First-principles data

r2SCAN run on S1 Se3 Sn4 [C2/m], -1.6% uniaxial strain parallel to [001] finished: mean atomic volume = 26.4 Å³ per atom
r2SCAN run on Ca1 Cl6 Sb1 Tl1 [P312] finished: mean atomic volume = 32.5 Å³ per atom
r2SCAN run on CaAgTe2 [P4/mmm] finished: theoretical density = 5.759 g/cm³, average nearest-neighbor distance ⟨dNN⟩ = 3.072 Å, a = 4.344 Å, cell length c = 6.160 Å, average Te-site bond length (6 nearest neighbors) = 3.074 Å
AM05 run on Ge3 Si5 W4 [Cm], +3.6% biaxial strain in (010), no Poisson relaxation finished: DOS within ~0.4 eV of EF = 0.228 states/eV per atom, energy difference ΔE with respect to the unstrained lattice = 58.98 meV per atom, average in-plane stress (σxx + σyy)/2 (tensile > 0) = 16.78 GPa
HSE03 run on PtNi3S6 [R-3], R-3 order with 12% unlike pairs finished: DOS within ~0.4 eV of EF = 0.470 states/eV per atom
HSE12s run on C54 TiSi2 [Fddd], +2.25% shear strain between [100] and [001] finished: DOS within ~0.2 eV of EF = 0.278 states/eV per atom
HSE06+D3(BJ) run on Hf3 S2 Se6 V1 [P3m1] finished: largest local magnetic moment (spin contribution) = 1.383 μ_B
r2SCAN run on Cs2ZnSnTeSe3 [Cm] finished: electron effective mass m* = 0.58 m_0
PET-OMat-S (machine-learned potential) run on Cu2 Rh2 Zn1 [R3̄m] finished: mean atomic volume = 13.3 Å³ per atom
PBEsol run on Al3 Cu4 [I4/mmm], +1% uniaxial strain parallel to [001] finished: DOS within ~0.2 eV of EF = 0.192 states/eV per atom, energy difference ΔE with respect to the unstrained lattice = 0.463 meV per atom
HSE06 run on Li2 Pb1 Sn3 Te6 [C2/m] finished: computed band-gap energy = 0.00 eV
PBEsol run on Mn5 Ta4 Y1 [P4/mmm] finished: theoretical density = 12.29 g/cm³, average nearest-neighbor distance ⟨dNN⟩ = 2.622 Å, a = 3.063 Å, cell length c = 15.65 Å, average distance from the Ta site to its first coordination shell = 2.741 Å
r2SCAN+D3(BJ) run on S8 Ti1 W2 [P3̄m1] finished: harmonic mean of the directional hole effective masses = 0.749 m_0
rVV10 run on C₆H₁₀Cl₄N₄Pt [P1̄], pressure: 6 GPa finished: computed band-gap energy = 2.08 eV
HSE06 run on Be3Hg2S3Te2 [I-4m2] finished: computed Eg^dir = 1.111 eV
r2SCAN run on Ca1 K2 Se2 [P3̄m1], +1.6% biaxial strain in (101̄0), no Poisson relaxation (remark: doubtful) finished: harmonic mean of the directional hole effective masses = 2.482 m_0
r2SCAN+D4 run on silicon dioxide (SiO₂) [P6₃22] finished: electron effective mass m* = 0.57 m_0 [experiment: SiO2 (amorphous): electron mass = 0.5 m_e (film, tunnelling effective mass, thermally grown thin oxide, Fowler-Nordheim tunnelling)]
r2SCAN+D3(BJ) run on C₁₂H₁₂Cl₄N₂Ni [P1̄] (remark: doubtful) finished: electron effective mass m* = 1.04 m_0
LAK run on Al1 In2 N6 Sc3 [Pm] finished: electron effective mass m* = 0.56 m_0
BEEF-vdW run on La6Bi3PSe2 [C2/m] finished: DOS within ~0.4 eV of EF = 0.482 states/eV per atom
r2SCAN run on Au2 Cu1 Sn1 Te4 [I4̄2m] finished: ΔHf = -0.12 eV per atom
PBEsol run on Al7 P1 Sb6 [I4̄m2], +0.5% uniaxial strain parallel to [100] finished: energy difference ΔE with respect to the unstrained lattice = 0.169 meV per atom, σ (uniaxial, tension positive) = 0.401 GPa
PBEsol run on Ba1 Cu2 Rh3 [P6/mmm] finished: lowest zone-center optical phonon frequency (negative if imaginary) = 69.27 cm^-1
PBEsol run on Cd2 In1 Na1 Se4 [I4̄2m], lattice fixed to that of AgCd₂InSe₄ finished: bulk modulus = 51 GPa